Formula & Case & Method & Remark & Hf 4f7/2 binding energy (referenced to the vacuum level of the adsorbate-free surface, calibrated to one measured line) [eV] \\
\hline
clean m-HfO$_2$($\bar{1}$11) & surface Hf atom (bonded to 6 O, and to N of the adsorbate; 0.8 Å below the adsorbate-free surface's top heavy atom; one of 2 alike) beside intact adsorbed Hf(NMe2)4, θ = 0.76 nm⁻² & r2SCAN ΔSCF on r2SCAN+rVV10 geometries & its lab check passed, but had no case like this; its calibration, in a metal, may not carry over; less sure for a transition metal in a compound & 21.34 \\
α-cristobalite SiO2(101) with 4.9 single silanols per nm² & Hf atom (in Cl2Hf; bonded to 2 Cl, and to 2 O of the surface) of the adsorbed product of the step O-H* + O-HfCl3* → (O)2HfCl2* + HCl (earlier: HfCl4 binds at O-H and loses Cl as HCl), coverage 0.61 per nm² & HSE06 ΔSCF on r2SCAN+rVV10 geometries & its lab check passed, but had no case like this; its calibration, in a metal, may not carry over; the product may have lower forms; less sure for a transition metal in a compound & 23.32 \\